Computed values

At the PBEsol level, Co6NiPd [Pmm2, orthorhombic] (1 + 1 superlattice) shows a net spin moment of 1.37 Bohr magnetons per atom. According to SCAN, Al2As2Sc2TaV [Pm, monoclinic] (1 + 1 superlattice) (remark: doubtful: it includes the strain energy of another functional's geometry) has a ΔEf of -0.46 eV atom⁻¹. At the PBE level, AlAsGaInP2 [Pmm2, orthorhombic] (1 + 1 superlattice) shows a D_calc of 4.104 g/cm^3, an average nearest-neighbor distance of 2.433 angstrom, a cell length a of 4.051 angstrom, a lattice parameter b of 12.15 angstrom, a c-axis lattice parameter of 5.728 angstrom and a mean bond length at the In site for 4-fold coordination of 2.576 angstrom. According to LDA, MoS2Te2W [P3m1, trigonal] has a mean atomic volume of 20.1 Å³ per atom. According to PBE+D3(BJ), a sheet of GaTe (two layers, parallel, Te over Ga) (remark: doubtful) has an electron affinity (EA) of 4.00 eV. According to r2SCAN+D3(BJ), a 2D form of indium monosulfide (InS) (two layers, turned 180°, S over S) has an electron affinity (EA) of 4.54 eV. According to PBE+D3(BJ), a 2D form of GaInSSe (two layers, parallel, S over Se) has a cell length a of 3.814 angstrom, an average nearest-neighbor distance of 2.507 angstrom, a vertical distance between the top and bottom atoms of 13.73 angstrom and a center-to-center interlayer distance of 8.706 angstrom. At the rev-vdW-DF2 level, a 2D form of tungsten ditelluride (WTe2) (two layers, parallel, Te over Te) shows a bilayer E_bind per unit area of 0.203 J/m^2. At the PET-OMAD-S (machine-learned potential) level, Al2Ga2NP3 [Cm, monoclinic] (2 + 2 superlattice) shows a G_VRH of 43.91 GPa and an aggregate Young's modulus Y (VRH) of 111.6 GPa. At the r²SCAN level, N2NbZr [P4/mmm, tetragonal] shows a D(E) averaged from about 0.4 eV below to about 0.4 eV above EF of 0.438 states/eV per atom. At the PBEsol level, GeSi [Pbcm, orthorhombic] (2 + 2 superlattice) shows a mean atomic volume of 21.4 Å³ per atom. At the PET-OMat-S (machine-learned potential) level, Hg4S3Se [Amm2] shows a mean atomic volume of 27.9 Å³ per atom.